Calculated properties

We ran PET-MAD-S 1.6 (machine-learned potential) on Sn5STe4 in I4/mmm and found that its GH is 20.06 GPa, its VRH Young's modulus is 51.49 GPa, its C11 is 67.82 GPa, its C12 is 43.22 GPa, its C13 is 7.68 GPa and its C33 is 103.5 GPa.
We ran PET-OMat-S (machine-learned potential) on HfTi5N6 in P2/m and found that its GH is 150.6 GPa, its VRH Young's modulus is 379.4 GPa, its Voigt-Reuss-Hill Poisson ratio ν_VRH is 0.260, its longitudinal acoustic velocity (polycrystalline average) is 8.173 km s⁻¹, its isotropic aggregate VS is 4.657 km s⁻¹ and its ΘD (elastic) is 715.3 K.